According to transition-state theory on HSE06-D3(BJ)//r2SCAN+rVV10, the etch step (*Si)2(*SiH)SiH + HF(g) → (*Si)(*SiH)SiHF + *SiH (HF breaking the Si-Si back bond) on dimer-reconstructed Si(100)-(2×1) surface with each dimer atom capped by one H (1.18 nm² cell) (remark: r2SCAN+rVV10 missed its lab check on barriers) has a log10(rate/s⁻¹) per free site, from the gas at 1 Torr and 25 °C of -23.0, a log10(rate/s⁻¹) per free site, from the gas at 1 Torr and 250 °C of -11.7, a log10(rate/s⁻¹) per free site, from the gas at 1 Torr and 600 °C of -5.5, a log10 of the first-order rate constant in s⁻¹ for reaction of the adsorbed reactant at 25 °C of -16.6 and a log10 of the first-order rate constant in s⁻¹ for reaction of the adsorbed reactant at 250 °C of -4.3.